zinc-blende InP (space group F-43m), S on P's site next to a vacancy of In, charge -2, atom: In with 1 S at 2.55 Å and 3 P at 2.56 Å, 2.5 Å from the defect
functional: PBEsol ΔSCF on r2SCAN geometries
remark: such values missed their lab check, which had only other elements; one k-point can split like atoms by about 0.3 eV
ΔEB(In 3d) relative to the perfect crystal: -0.20 eV

amorphous In-Ga-Zn oxide (In:Ga:Zn = 5:1:3), In atom (with a share of the trapped electrons; neighbours O at 2.17, 2.20, 2.25 and 2.36 Å; nearest metal Ga at 2.66 Å; 4.73 Å from the defect) at an O vacancy holding one H (charge -1; as H on metal; the missing O was bonded to 1 In, 1 Ga and 1 Zn; nearest metals Zn at 1.5 Å, In at 2.1 Å, Ga at 2.5 Å, Zn at 3.3 Å and Zn at 3.4 Å)
functional: r2SCAN ΔSCF
remark: not checked against measurements; a learned potential made the glass; it may ionize in a larger cell; metals trap two of the electrons, and in HSE06 such forms are almost never as stable as charge +1; without the cell's charged background, about 0.2 eV higher per unit of positive charge
In 3d core-level binding energy shift relative to the In average in the defect-free film: -0.35 eV

amorphous In-Ga-Zn oxide (In:Ga:Zn = 2:1:3), In atom (with a share of the trapped electrons; neighbours O at 2.05, 2.15, 2.39 and 2.60 Å; nearest metal Zn at 2.55 Å; 3.89 Å from the defect) at an O vacancy holding one H (charge -1; as H on metal; the missing O was bonded to 3 In and 1 Zn; nearest metals In at 2.0 Å, Zn at 2.4 Å, In at 2.4 Å, In at 2.5 Å and Zn at 2.9 Å)
functional: r2SCAN ΔSCF
remark: not checked against measurements; a learned potential made the glass; metals trap two of the electrons, and in HSE06 such forms are almost never as stable as charge +1; includes a lasting rearrangement of the glass; without the cell's charged background, about 0.2 eV higher per unit of positive charge
In 3d core-level binding energy shift relative to the In average in the defect-free film: -0.07 eV

amorphous In-Ga-Zn oxide (In:Ga:Zn = 10:1:1), nearest metal to an H on metal at an O vacancy holding one H (charge +1)
functional: r2SCAN ΔSCF
remark: not checked against measurements; a learned potential made the glass; without the cell's charged background, about 0.2 eV higher per unit of positive charge
In 3d core-level shift (CLS) averaged over 15 In sites and referenced to the mean In binding energy in the defect-free film: 0.35 eV
In 3d XPS binding-energy shift from the element's average in the defect-free film (lowest of 15 sites occupied by In): 0.13 eV
In 3d core-level shift (CLS) from the mean In 3d BE of the defect-free film, maximum across the 15 sites that are In: 0.64 eV
ΔEB(In 3d) averaged over the 10 sites with a first coordination shell of 4 O and 1 H, measured from the mean In value in the film without defects: 0.30 eV

amorphous In-Zn oxide (In:Zn = 5:1), In atom (with a share of the trapped electrons; neighbours O at 2.09, 2.10, 2.12 and 2.22 Å; nearest metal In at 2.90 Å; 1.9 Å from the defect) at an O vacancy (charge 0; the missing O was bonded to 4 In; nearest metals In at 1.9 Å, In at 1.9 Å, In at 2.3 Å, In at 2.4 Å and In at 3.8 Å)
functional: LAK ΔSCF on r2SCAN geometries
remark: not checked against measurements; a learned potential made the glass; it may ionize in a larger cell
In 3d core-level binding energy shift relative to the In average in the defect-free film: -0.48 eV

amorphous In-Ga-Zn-O (In:Ga:Zn = 2:3:1), In atom (with a share of the trapped electrons; neighbours O at 2.13, 2.13, 2.18 and 2.54 Å; nearest metal Ga at 2.62 Å; 1.84 Å from the defect) at an O vacancy holding one H (charge -1; as H on metal; the missing O was bonded to 1 In and 2 Ga; nearest metals Ga at 1.7 Å, In at 1.8 Å, Ga at 2.1 Å, Ga at 3.0 Å and Ga at 3.5 Å)
functional: HSE06 ΔSCF on r2SCAN geometries
remark: not checked against measurements; a learned potential made the glass; the structure isn't a minimum in HSE06; metals trap two of the electrons, and in HSE06 such forms are almost never as stable as charge +1; includes a lasting rearrangement of the glass; without the cell's charged background, about 0.2 eV higher per unit of positive charge
In 3d core-level binding energy shift relative to the In average in the defect-free film: -0.45 eV

amorphous indium zinc oxide with an atomic In:Zn ratio of 1:2, metal with a share of the trapped electrons at an O vacancy (charge 0)
functional: LAK ΔSCF on r2SCAN geometries
remark: not checked against measurements; a learned potential made the glass; some sites may ionize in a larger cell; some sites aren't minima in HSE06; some sites include a lasting rearrangement of the glass
average In 3d binding energy shift of the 5 In atoms coordinated by 5 O, with respect to the In average in the defect-free film: -0.42 eV
Zn 2p core-level shift (CLS) averaged over 23 Zn sites and referenced to the mean Zn binding energy in the defect-free film: 0.03 eV
Zn 2p XPS binding-energy shift from the element's average in the defect-free film (lowest of 23 sites occupied by Zn): -0.28 eV
Zn 2p core-level shift (CLS) from the mean Zn 2p BE of the defect-free film, maximum across the 23 sites that are Zn: 0.63 eV
1-sigma scatter of the Zn 2p core-electron binding energy shift (ΔCEBE) across 23 sites where the atom concerned is zinc: 0.23 eV
average Zn 2p binding energy shift of the 3 Zn atoms coordinated by 2 O, with respect to the Zn average in the defect-free film: 0.20 eV

InGaZnO4 in a low-density amorphous state at 5.24 g/cm³, In atom (with a share of the trapped electrons; neighbours O at 2.07, 2.22, 2.50 and 2.51 Å; nearest metal Zn at 2.54 Å; 1.91 Å from the defect) at an O vacancy with one H 2.5 Å away (charge -1; as H on metal; the missing O was bonded to 1 In and 2 Zn; the metals nearest to the vacant site are Zn at 1.2 Å, In at 1.9 Å, Zn at 2.8 Å, Ga at 3.1 Å and Ga at 3.4 Å)
functional: r2SCAN ΔSCF
remark: not checked against measurements; a learned potential made the glass; metals trap two of the electrons, and in HSE06 such forms are almost never as stable as charge +1; without the cell's charged background, about 0.2 eV higher per unit of positive charge
In 3d core-level binding energy shift relative to the In average in the defect-free film: -0.33 eV

amorphous In-Ga-Zn-O (In:Ga:Zn = 3:2:1), In atom (with a share of the trapped electrons; neighbours O at 2.17, 2.24, 2.26, 2.27 and 2.31 Å; nearest metal In at 3.09 Å; 1.74 Å from the defect) at an O vacancy (charge 0; the missing O was bonded to 2 In and 1 Ga; nearest metals In at 1.7 Å, In at 1.9 Å, Ga at 2.6 Å, Ga at 3.1 Å and Ga at 3.4 Å)
functional: LAK ΔSCF on r2SCAN geometries
remark: not checked against measurements; a learned potential made the glass
In 3d core-level binding energy shift relative to the In average in the defect-free film: -0.63 eV

model 2 of an amorphous SiO2 film on amorphous InGaZnO4, In atom (bonded to 4 O at 2.05 to 2.14 Å and 1 Cl at 2.55 Å; bonded to the added Cl; 1.4 Å into the amorphous InGaZnO4 from the interface) at an O vacancy with added Cl (charge +1; 0.4 Å into the amorphous SiO2 from the interface) in a stack
functional: r2SCAN ΔSCF on HSE06 geometries
remark: atoms' shifts narrowly missed their lab check; one small model of the interface; includes a wider rearrangement of the stack
In 3d binding energy shift with respect to the same atom without the defect: 0.60 eV

amorphous indium zinc oxide with an atomic In:Zn ratio of 2:1, In atom (neighbours O at 2.07, 2.07, 2.12 and 2.17 Å; H at 1.88 Å; nearest metal In at 3.14 Å; 1.88 Å from the defect) at an O vacancy holding one H (charge +1; as H on metal; the missing O was bonded to 3 In; nearest metals In at 2.1 Å, In at 2.2 Å, In at 2.5 Å, Zn at 3.1 Å and Zn at 3.1 Å)
functional: HSE06 ΔSCF on r2SCAN geometries
remark: not checked against measurements; a learned potential made the glass; without the cell's charged background, about 0.2 eV higher per unit of positive charge
In 3d core-level binding energy shift relative to the In average in the defect-free film: -0.04 eV

amorphous In-Ga-Zn oxide (In:Ga:Zn = 3:1:1), In atom (neighbours O at 2.07, 2.14, 2.15, 2.19 and 2.34 Å; nearest metal In at 3.29 Å; 2.66 Å from the defect) at an O vacancy (charge +2; the missing O was bonded to 4 In; nearest metals In at 2.2 Å, In at 2.6 Å, In at 2.7 Å, In at 3.1 Å and In at 3.6 Å)
functional: LAK ΔSCF on r2SCAN geometries
remark: not checked against measurements; a learned potential made the glass; without the cell's charged background, about 0.2 eV higher per unit of positive charge
In 3d core-level binding energy shift relative to the In average in the defect-free film: 0.44 eV

amorphous indium gallium oxide with an atomic In:Ga ratio of 1:2, In atom (with a share of the trapped electrons; neighbours O at 2.13, 2.18, 2.23, 2.25 and 2.55 Å; nearest metal In at 2.86 Å; 4.11 Å from the defect) at an O vacancy holding one H (charge -1; as H on metal; the missing O was bonded to 3 Ga; nearest metals Ga at 1.9 Å, Ga at 2.1 Å, Ga at 2.4 Å, Ga at 2.7 Å and Ga at 3.4 Å)
functional: LAK ΔSCF on r2SCAN geometries
remark: not checked against measurements; a learned potential made the glass; it may ionize in a larger cell; metals trap two of the electrons, and in HSE06 such forms are almost never as stable as charge +1; without the cell's charged background, about 0.2 eV higher per unit of positive charge
In 3d core-level binding energy shift relative to the In average in the defect-free film: -0.69 eV

amorphous In-Ga-Zn oxide (In:Ga:Zn = 2:1:2), In atom (with a share of the trapped electrons; neighbours O at 2.10, 2.14, 2.15 and 2.24 Å; nearest metal Zn at 2.85 Å; 4.5 Å from the defect) at interstitial H (charge -1; as a hydroxyl; nearest metals In at 2.6 Å, Zn at 2.6 Å, Zn at 2.6 Å, In at 2.7 Å and In at 2.8 Å)
functional: HSE06 ΔSCF on r2SCAN geometries
remark: not checked against measurements; a learned potential made the glass; it may ionize in a larger cell; metals trap two of the electrons, and in HSE06 such forms are almost never as stable as charge +1; without the cell's charged background, about 0.2 eV higher per unit of positive charge
In 3d core-level binding energy shift relative to the In average in the defect-free film: -1.05 eV

amorphous In-Ga-Zn-O (In:Ga:Zn = 4:2:3), metal atom (of those within 4 Å) whose 1s level changes most at an O vacancy (charge +2)
functional: LAK ΔSCF on r2SCAN geometries
remark: not checked against measurements; a learned potential made the glass; without the cell's charged background, about 0.2 eV higher per unit of positive charge; some sites include a lasting rearrangement of the glass
In 3d core-level shift (CLS) averaged over 11 In sites and referenced to the mean In binding energy in the defect-free film: 0.49 eV
In 3d XPS binding-energy shift from the element's average in the defect-free film (lowest of 11 sites occupied by In): -0.10 eV
In 3d core-level shift (CLS) from the mean In 3d BE of the defect-free film, maximum across the 11 sites that are In: 0.72 eV
average In 3d binding energy shift of the 4 In atoms coordinated by 4 O, with respect to the In average in the defect-free film: 0.63 eV
average In 3d binding energy shift of the 7 In atoms coordinated by 5 O, with respect to the In average in the defect-free film: 0.40 eV

amorphous HfO2 on amorphous InGa3Zn2O8, In atom (bonded to 5 O at 2.07 to 2.33 Å; 2.9 Å from the defect's centre; 2.2 Å into the amorphous InGa3Zn2O8 from the interface) at a Ga vacancy with added 2 H (charge -1; 2.9 Å into the amorphous InGa3Zn2O8 from the interface) in a stack
functional: PBEsol ΔSCF on HSE06 geometries
remark: atoms' shifts narrowly missed their lab check; one small model of the interface; includes a wider rearrangement of the stack
In 3d binding energy shift with respect to the same atom without the defect: -0.03 eV
In 3d ΔBE, initial-state part (with defect minus without, same atom): -0.04 eV
In 3d chemical shift due to final-state effects, relative to the same atom in the defect-free system: 0.01 eV

amorphous indium gallium oxide with an atomic In:Ga ratio of 2:1, In atom (with a share of the trapped electrons; neighbours O at 2.06, 2.08, 2.29, 2.29 and 2.55 Å; nearest metal In at 2.83 Å; 2.67 Å from the defect) at interstitial H (charge -1; as a hydroxyl; nearest metals Ga at 2.5 Å, In at 2.6 Å, In at 2.7 Å, Ga at 2.8 Å and In at 3.5 Å)
functional: LAK ΔSCF on r2SCAN geometries
remark: not checked against measurements; a learned potential made the glass; it may ionize in a larger cell; metals trap two of the electrons, and in HSE06 such forms are almost never as stable as charge +1; without the cell's charged background, about 0.2 eV higher per unit of positive charge
In 3d core-level binding energy shift relative to the In average in the defect-free film: -0.42 eV

a-HfO2/a-InGaZnO4 stack, In atom (bonded to 4 O at 2.03 to 2.12 Å; 4.8 Å from the defect's centre; 5.6 Å into the amorphous InGaZnO4 from the other interface) at an O vacancy with added 2 H (charge +4; 5.5 Å into the amorphous InGaZnO4 from the interface) in a stack
functional: HSE06 ΔSCF
remark: atoms' shifts narrowly missed their lab check; one small model of the interface; includes a wider rearrangement of the stack; atoms move off their sites; the passivant doesn't stay bonded at the defect
In 3d binding energy shift with respect to the same atom without the defect: 0.96 eV

a-Al2O3/a-InGaZnO4 stack, In atom (bonded to 4 O at 2.11 to 2.21 Å; 2.6 Å from the defect's centre; 0.4 Å into the amorphous Al2O3 from the interface) at an O vacancy with added 2 F (charge 0; 2.3 Å into the amorphous Al2O3 from the interface) in a stack
functional: HSE06 ΔSCF
remark: atoms' shifts narrowly missed their lab check; one small model of the interface; the band offset between the layers probably has the wrong sign
ΔBE(In 3d) vs. the interior mean of defect-free amorphous InGaZnO4: 0.65 eV

a-Al2O3/a-InGaZn4O7 stack, In atom (bonded to 5 O at 2.07 to 2.25 Å; bonded to the added O; 0.6 Å into the amorphous InGaZn4O7 from the interface) at interstitial O (charge -2; 2.2 Å into the amorphous InGaZn4O7 from the interface) in a stack
functional: r2SCAN ΔSCF on HSE06 geometries
remark: atoms' shifts narrowly missed their lab check; one small model of the interface; includes a wider rearrangement of the stack
In 3d binding energy shift with respect to the same atom without the defect: -0.83 eV

hexagonal gallium mononitride, indium–fluorine defect pair (In_Ga–F_N), charge 0, atom: In with 3 N at 2.17 to 2.19 Å, 1 F at 2.74 Å and 1 Ga at 2.80 Å, part of the defect
functional: r2SCAN ΔSCF
remark: such values missed their lab check, which had only other elements
In 3d BE shift referenced to the indium-on-gallium defect with charge 0: -0.50 eV
initial-state contribution to the In 3d core-level shift relative to substitutional In on the Ga site in charge state 0: -0.16 eV
final-state component of the In 3d CLS (vs. In_Ga with q = 0): -0.34 eV

amorphous In-Ga-Zn-O (In:Ga:Zn = 3:1:2), In atom (with a share of the trapped electrons; neighbours O at 2.10, 2.14, 2.21 and 2.22 Å; nearest metal Zn at 3.10 Å; 1.92 Å from the defect) at an O vacancy (charge 0; the missing O was bonded to 3 In; nearest metals In at 1.9 Å, In at 1.9 Å, In at 2.3 Å, Zn at 3.5 Å and Zn at 3.5 Å)
functional: LAK ΔSCF on r2SCAN geometries
remark: not checked against measurements; a learned potential made the glass
In 3d core-level binding energy shift relative to the In average in the defect-free film: -0.35 eV

amorphous In-Ga-Zn-O (In:Ga:Zn = 1:4:1), In atom (with a share of the trapped electrons; neighbours O at 2.19 and 2.22 Å; nearest metal Ga at 3.28 Å; 2.49 Å from the defect) at an O vacancy holding one H (charge -1; as H on metal; the missing O was bonded to 1 In and 2 Ga; nearest metals Ga at 1.8 Å, Ga at 2.0 Å, In at 2.5 Å, Zn at 3.3 Å and Ga at 3.4 Å)
functional: LAK ΔSCF on r2SCAN geometries
remark: not checked against measurements; a learned potential made the glass; it may ionize in a larger cell; metals trap two of the electrons, and in HSE06 such forms are almost never as stable as charge +1; without the cell's charged background, about 0.2 eV higher per unit of positive charge
In 3d core-level binding energy shift relative to the In average in the defect-free film: -1.05 eV

amorphous indium zinc oxide with an atomic In:Zn ratio of 1:1, metal with a share of the trapped electrons at interstitial H (charge -1; with two electrons trapped on metals)
functional: r2SCAN ΔSCF
remark: not checked against measurements; a learned potential made the glass; without the cell's charged background, about 0.2 eV higher per unit of positive charge; most sites may ionize in a larger cell; some sites aren't minima in HSE06; most sites include a lasting rearrangement of the glass; most sites are probably less stable than at charge +1
In 3d core-level shift (CLS) averaged over 38 In sites and referenced to the mean In binding energy in the defect-free film: -0.37 eV
In 3d XPS binding-energy shift from the element's average in the defect-free film (lowest of 38 sites occupied by In): -0.98 eV
In 3d core-level shift (CLS) from the mean In 3d BE of the defect-free film, maximum across the 38 sites that are In: 0.06 eV
average In 3d binding energy shift of the 12 In atoms coordinated by 3 O, with respect to the In average in the defect-free film: -0.41 eV
average In 3d binding energy shift of the 19 In atoms coordinated by 4 O, with respect to the In average in the defect-free film: -0.35 eV
average In 3d binding energy shift of the 7 In atoms coordinated by 5 O, with respect to the In average in the defect-free film: -0.34 eV